Calculated properties

At the r2SCAN+rVV10 level, the band of the O-H stretch of hydrogen-bonded OH bonded to two Hf (3 modes per cell) at the reacting site before the step O-H* + MoO2Cl2 → O-MoO2Cl* + HCl on hydroxylated monoclinic HfO2(001) (bridging OH density 7.6 nm⁻²) (1.1 nm² cell) shows an average length of the bonds undergoing the stretching vibration of 0.981 Å, a bond-projected interatomic force constant in Cartesian coordinates of 40.7 eV/Å² and a d_HB(H···O) of 1.96 Å. According to r2SCAN-D4//ωB97X-D3(BJ), the gas-phase dissociative electron attachment e⁻ + SeCl(OtBu) → SeCl + OtBu⁻ (remark: not checked against measurements) has a thermochemical onset at 0 K of 0.57 eV. According to r2SCAN+rVV10//rev-vdW-DF2, O adatom overlayer on Al/Ru-terminated RuAl(110) (1.01 nm² cell) (remark: not checked against measurements; the surface itself rearranges; the slab's lower magnetic state isn't used) has a mean energy of formation per adsorbate from O2(g) at 9.9 per nm² of -3.23 eV and a mean energy of formation per adsorbate from O2(g) at 11.8 per nm² of -3.24 eV. At the r2SCAN+rVV10 level, the band of the Si-O stretch of O bonded to Ru and Si (mixed with the motion of the slab's own bonds; one mode per cell) at the reacting site after the step O-H* + Ru(EtCp)(dmpd) → O-Ru(dmpd)* + EtCpH (dmpd = 2,4-dimethylpentadienyl) on hydroxylated (101) face of α-cristobalite SiO2 with 4.9 OH nm⁻² present as single silanols (1.6 nm² cell) (remark: not checked against measurements; the product may have lower forms) shows an infrared intensity per cell for polarization perpendicular to the surface of 320 km/mol. According to DFT (PBEsol), Ca solute at the bcc Mo Σ5 (001) twist grain boundary (one solute atom per 0.99 nm²) (remark: only its sign in r2SCAN was checked against measurements) has a Δ(2γ_int) per solute atom in the Rice-Wang model, solute in the as-cleaved position (negative = embrittling) of -2.85 eV. According to r2SCAN meta-GGA, substitutional indium on the tin site adjacent to an oxygen-site vacancy (In(Sn)–V(O)) in tetragonal SnO (charge +1) has a Bader charge of one O atom 2.1 Å from the defect center of -1.31 e, a Bader charge of one O atom 2.2 Å from the defect center of -1.31 e, a Bader charge of one O atom 2.9 Å from the defect center of -1.31 e, an average net Bader charge of 2 tin atoms at a distance of 3.0 Å from the defect centre of 1.25 e, a Bader charge of one Sn atom 3.1 Å from the defect center of 1.25 e and an average net Bader charge of 2 oxygen atoms at a distance of 3.2 Å from the defect centre of -1.31 e. At the RPBE//r2SCAN+rVV10 level, the reaction O-H* + O-Sn(NMe2)3* → (O)2Sn(NMe2)2* + HNMe2 (later ligand exchange; following O-H* + Sn(NMe2)4 → O-Sn(NMe2)3* + HNMe2; the grafted Sn is bonded to one O of the surface) on 2×1-reconstructed silicon (100) surface with each dimer capped by one OH and one H, every OH at the same end along the row (1.18 nm² cell) (remark: r2SCAN+rVV10 missed its lab check on barriers; may be largely strain) shows an activation energy E_a of 0.36 eV, a back-reaction barrier from the surface-bound products of 0.37 eV and an overall energy barrier including desorption (largest rise from any state to a subsequent one) of 0.36 eV. At the RPBE//r2SCAN+rVV10 level, the reaction H2O → OH* + H* (dissociative adsorption) on bare Ge(100), with buckled dimers (p(2×2)) (1.28 nm² cell) (remark: r2SCAN+rVV10 missed its lab check on barriers) shows a transition-state energy relative to the adsorbed state of 0.84 eV, a transition-state energy relative to the separated reactants of 0.65 eV and a reverse reaction barrier of 1.09 eV. According to HSE06 on r2SCAN geometries, an O atom (bonded to 4 In; to 3 In without the defect; 2.37 Å from the defect) at interstitial H (charge -1; as H on metal; nearest metals In at 1.8 Å, In at 2.0 Å, In at 2.9 Å, In at 3.1 Å and In at 3.1 Å) in glassy In2O3 (remark: such values missed their lab check; a learned potential made the glass; usually not the lowest form at this charge; includes a lasting rearrangement of the glass) has a ¹⁷O quadrupolar coupling constant C_Q of 3.75 MHz. According to r2SCAN+rVV10, isolated Re atom on free-standing monolayer h-BN with a four-atom hole (one N and its 3 neighbours) passivated by one H on each of its 6 rim atoms (remark: not checked against measurements; a trap on the path costs more to leave; assumes that the spin changes freely) has a through-plane migration barrier across the sheet from the landing site of 1.35 eV. According to HSE06 on r2SCAN geometries, wurtzite CdS (P63mc) with Al on 2.78% of the Cd sites (5.5×10²⁰ cm⁻³) (periodic array of neutral dopants, at the undoped r2SCAN+rVV10 lattice, no spin-orbit coupling) (remark: this method missed its lab check) has a m_opt,∥c (undoped host, RBA, matched electron concentration) of 0.338 mₑ and an optical effective mass for E ⊥ c (pure host, rigid bands, equal electron count) of 0.370 mₑ. According to r2SCAN ΔSCF on r2SCAN+rVV10 geometries, a C atom (in CH3In; bonded to 3 H and In) of reacted InMe3 (split into CH3In (on Co and Si), CH3 (on Co and Si) and CH3 (on Si)) on CoSi2(111) without adsorbates, its outer trilayer consisting of one Co plane between two Si planes (coverage 0.91 per nm²) (remark: not checked against measurements; other products may be lower) has an E_B(C 1s) + Φ(adsorbate-free surface) − E_B(C 1s, C bonded to 3 H and In in gas-phase InMe3) of -0.50 eV, an initial-state part of the C 1s shift (relative to C bonded to 3 H and In in gaseous InMe3, after adding the adsorbate-free surface's work function) of 1.59 eV and a final-state (screening) part of the C 1s shift (relative to C bonded to 3 H and In in gaseous InMe3, after adding the adsorbate-free surface's work function) of -2.09 eV. At the PBEsol on r2SCAN geometries level, Ga at an Ru site in a-Ru80P20 (mean over sites) (remark: not checked against measurements; a learned potential made the glass; sites were chosen for an easy hop of the host's atom) shows a vacancy binding energy, E_b, with a neighbouring Ru vacancy (positive if attractive) of 0.26 eV. At the RPBE-D3//r2SCAN+rVV10 level, AsH3 adsorbed on bare InP(110) (coverage 0.68 per nm², intact) (remark: the same calculation in r2SCAN+rVV10 missed its lab check) shows an electronic adsorption energy ΔE_ads, exothermic negative of -0.49 eV. According to DD-r2SCAN, substitutional platinum on the zirconium site (Pt(Zr)) in m-ZrO2 (net spin 1 μB at charge -3 and 0 μB at charge -4, in a metastable form at charge -4) (remark: one charge is never the lowest (negative U); it has rearranged away from the named sites) has a charge-state transition level (3-/4-) referenced to the VBM of 5.04 eV and a charge-state transition level (3-/4-) under the CBM of 0.97 eV. According to ωB97X-D3(BJ), the reactant complex of the gas-phase abstraction MoH2(EtCp)2 + CH3 → MoH2(cyclo[C(CH2CH2)CHCHCHCH])(EtCp) + CH4 (doublet) has a length of the C–H bond that is cleaved in the reaction of 1.10 Å, a Mayer bond order of the C–H bond broken in the reaction of 0.97, a separation of the carbon and hydrogen atoms between which the reaction forms a bond of 3.38 Å and a Mayer bond order for the carbon–hydrogen bond established in the course of the reaction of 0.00. According to HSE06 hybrid DFT, N on O's site next to Si on La's site in hexagonal La2O3 in P-3m1 (charge +3, spin 1/2, on the O site with 4 La at a mean 2.39 Å, about C1 symmetry, nucleus: La with 7 O at 2.33 to 2.80 Å and 1 N at 3.01 Å, 3.01 Å from the atom with the most spin) (remark: the isotropic part lacks core polarization) has an A_iso(¹³⁹La) of -17.3 MHz and an anisotropic ¹³⁹La hyperfine coupling constant b (A∥ = a + 2b) of -2.66 MHz. According to PBEsol on rescaled r2SCAN geometries, an unsupported (111) film with a thickness of 3.11 nm, made of cubic Ir in Fm-3m, cubic (14 atomic layers, with 7.8 N atoms/nm² adsorbed in an ordered layer on the top face) (remark: this method missed its lab check on elements' work functions) has an electron work function W, mean of the top and bottom sides of 5.90 eV. At the HSE06 hybrid DFT level, the C vacancy (V_C) near the SiO2/4H-SiC(1-100) interface (3.7 Å into the 4H-SiC from interface 1, at a site bonded to 4 Si) (remark: one site in one model; this method missed its lab check) shows an effective electron correlation energy, U_eff, of the defect in charge state +1 of 0.28 eV, an effective electron correlation energy, U_eff, of the defect in charge state 0 of 1.12 eV and an effective electron correlation energy, U_eff, of the defect in charge state -1 of 0.08 eV. At the G0W0@ωB97X-D3(BJ)//ωB97X-D3(BJ) level, gaseous H2Se (name: hydrogen selenide) shows a BE of occupied level 1 (levels counted from the highest, degeneracies grouped) of 9.7 eV, a BE of occupied level 2 (levels counted from the highest, degeneracies grouped) of 12.9 eV and a BE of occupied level 3 (levels counted from the highest, degeneracies grouped) of 14.7 eV. According to CCSD(T)//ωB97X-D3(BJ), the gas-phase dissociative ionization e⁻ + VH(vinyl)3 → V(vinyl)3⁺ (rearranged) + H + 2 e⁻ (remark: not checked against measurements; some of this molecule's thresholds have a large triples correction) has a thermochemical onset at 0 K of 8.44 eV. At the rev-vdW-DF2 with HSE06 band edges level, substitutional bismuth on the germanium site (Bi(Ge)) in cristobalite-like GeSe2 in I-42d, tetragonal (with the pure elements as reservoirs) (remark: not converged with the cell's size; not checked against measurements) shows a ΔH_f (E_F = E_VBM + E_g/2) of 0.83 eV and a most stable charge state with the Fermi level at midgap of -1 e. According to ωB97X-D3(BJ), a protonolysis intermediate (SiHCl(NH2)2 + NH3 → SiH(NH2)3 + HCl, gas phase) (singlet, whose only reacting bonds are the old H-N and the new Si-N) has a S − ΣS(free reactants) at 298 K, 1 bar of -156.1 J/(mol K) and a sum of Hirshfeld charges on the atoms of the first reactant of -0.30 e. According to r2SCAN meta-GGA, an O atom (bonded to 2 In and 2 Ga; 3.99 Å from the defect) at an O vacancy (charge 0; the missing O was bonded to 2 In and 2 Ga; nearest metals Ga at 1.7 Å, Ga at 1.8 Å, In at 2.0 Å, In at 2.4 Å and In at 3.5 Å) in amorphous mixed oxide of indium, gallium and zinc in the atomic proportions 3:2:1 (remark: not checked against measurements; a learned potential made the glass; includes a lasting rearrangement of the glass; with the core hole its sign may differ) has an O 1s BE shift (initial state only) vs. mean O BE of the defect-free film of 0.72 eV and an O 1s binding energy shift in the initial-state approximation, relative to the same atom without the defect of 0.37 eV. At the RPBE level, hexagonal B1 N1 in P63mc, hexagonal (wurtzite structure, in shear on (0001) along [1-100], other stresses relaxed) (remark: past the first instability in r2SCAN) shows a Cauchy shear stress at 28% shear strain of 67.5 GPa and a Cauchy shear stress at 28.9% shear strain of 67.4 GPa. According to r2SCAN meta-GGA, ZrN in Fm-3m (in uniaxial strain normal to (111), lateral lattice held) (remark: past the first instability in r2SCAN) has a minimum eigenvalue of the acoustic tensor at 18% tensile strain of 21.2 GPa, a minimum eigenvalue of the acoustic tensor at 21% tensile strain of -2.9 GPa, a minimum eigenvalue of the acoustic tensor at 24% tensile strain of -26.2 GPa and a minimum eigenvalue of the acoustic tensor at 39% tensile strain of -116.2 GPa. According to r2SCAN ΔSCF on r2SCAN+rVV10 geometries, a Hf atom (in C6H17HfN2O; bonded to 2 N and O, and to 2 O of the surface) of the adsorbed product of the step O-Hf(NEtMe)3* + H2O → O-Hf(NEtMe)2(OH)* + HNEtMe (earlier: Hf(NEtMe)4 binds at O-H and loses NEtMe as HNEtMe) on amorphous Ta2O5 surface with OH at an areal density of 4.7 nm⁻² (coverage 0.79 per nm²) (remark: not checked against measurements; one small patch, and a learned potential made the glass; the surface is metastable, as it has a lower form; the product may have lower forms; less sure for a transition metal in a compound) has a hafnium 4f7/2 photoemission binding-energy shift ΔE_b, referenced to Hf bound to 4 N in tetrakis(ethylmethylamino)hafnium gas of 0.31 eV, an initial-state core-level binding-energy shift of Hf 4f7/2 relative to Hf bonded to 4 N in TEMAH gas of 0.92 eV and a Hf 4f7/2 final-state shift ΔE_fs, referenced to Hf bonded to 4 N in the free Hf(NEtMe)4 molecule of -0.61 eV. According to r2SCAN meta-GGA, a carbon-on-silicon antisite defect adjacent to a carbon-on-silicon antisite defect (C(Si)–C(Si)) in 4H-SiC (4H polytype, charge +1, C1 symmetry, local vibrational mode: the 3rd highest of 5, mostly of atoms other than the defect's C and C, in a phonon gap) (remark: its lab check passed, but had no case like this) has a change in harmonic wavenumber when both of the defect's carbon-12 atoms are replaced by carbon-13 of -0.9 1/cm. According to ωB97M-V//ωB97X-D3(BJ), the product complex of the gas-phase ligand exchange GeH4 + Al(N(CH3)2)3 → GeH3N(CH3)2 + AlH(N(CH3)2)2 (singlet) (remark: not checked against measurements) has a H − H(separated reactants) at 298 K of -28.8 kJ mol⁻¹. At the level of a mean-field microkinetic model on r2SCAN+rVV10//rev-vdW-DF2 (worse than guessing on published processes), Rh(111) surface under thermal ALD of Rh with [RhCl(PF3)2]2, CH3CH2I and H2 supplied in turn (doses: 10 Pa for 2 s then 100 Pa for 10 s then 100 Pa for 10 s, with 5 s purges) (remark: this model missed its lab check; the slab's lower magnetic state isn't used) shows a lowest deposition temperature within the ALD window, scanned from 50 to 400 °C of 125 °C and a top of the ALD temperature window over a 50 to 400 °C sweep of 275 °C. At the rev-vdW-DF2 level, the band of the bend of CH bonded to two C and Pt (the 6th highest in wavenumber of 7 such; 2 modes per cell) at the reacting site after the step Pt(MeCp)Me3 → Pt(MeCp)Me2* + Me* on Ru(0001) + 1/4 ML O (hcp hollows, 2×2) (1.0 nm² cell) (remark: not checked against measurements; the product may have lower forms) shows an infrared intensity per cell for polarization perpendicular to the surface of 4.2 km/mol. At the r2SCAN with semicore states level, a Zn atom (bonded to 4 O at 1.87 to 2.09 Å) in amorphous In-Zn oxide (In:Zn = 1:2) (defect-free, quenched sample 4) (remark: such values missed their lab check; a learned potential made the glass) shows a nuclear quadrupole coupling constant C_Q of ⁶⁷Zn of -21.9 MHz.